Calculated properties

Within rev-vdW-DF2, Nb3Ir (Pm-3n) is found to have an electronic density of states near the Fermi level (within about 0.4 eV) of 0.773 states/eV per atom. A neutral Sb vacancy in Ca4GaSb (P4/mmm) (24-atom cell) was studied in r²SCAN+SOC, where its electronic density of states near the Fermi level (within about 0.4 eV) equals 0.374 states/eV per atom.